Simulation summary

alpha-cristobalite SiO2 (101) surface, single silanol coverage 4.9 /nm², reaction O-BiCl2* + Sb(SiMe3)3 → O-BiCl(Sb(SiMe3)2)* + SiMe3Cl (ligand swap with a co-reactant; following O-H* + BiCl3 → O-BiCl2* + HCl; the grafted Bi is bonded to one O of the surface), 1.63 nm² cell by r2SCAN+rVV10 (remark: not checked against measurements) → pre-reaction adsorption energy, negative when bound -1.14 eV, reaction energy ΔE, separated reactants → separated products -0.97 eV, reaction energy ΔE, separated reactants → adsorbed products (before desorption) -1.19 eV, energy required to desorb the gaseous product 0.22 eV